DFT results

## NiFe (P4/nmm)
DFT (PBE) results
cell length a: 2.494 angstrom
cell parameter along the c axis: 7.302 angstrom
density ρ: 8.374 g/cm^3
mean nearest-neighbour distance: 2.494 angstrom
smallest interatomic separation: 2.494 angstrom
lab value: NiFe (tetrataenite, P4/mmm): density = 8.28 g/cm³

## Ti2CN (R-3m), under +1.5% of biaxial strain in the (0001) plane ({111} on the underlying cubic axes)
DFT-LDA results
cell length a: 3.025 angstrom
cell parameter along the c axis: 14.52 angstrom

## Cu₄OSe (P4̄3m, no. 215)
DFT (PBEsol) results
cell length a: 4.661 angstrom
density ρ: 5.727 g/cm^3
mean nearest-neighbour distance: 1.891 angstrom
average nearest-neighbor distance around Se (CN = 4): 2.209 angstrom

## LiGaS₂ (P3̄m1, no. 164)
DFT (PBEsol) results
cell length a: 3.524 angstrom
cell parameter along the c axis: 6.051 angstrom
density ρ: 3.592 g/cm^3
mean nearest-neighbour distance: 2.500 angstrom
smallest interatomic separation: 2.463 angstrom
lab value: LiGaS2 (Pna21): density = 2.94 g/cm³ (calculated X-ray density)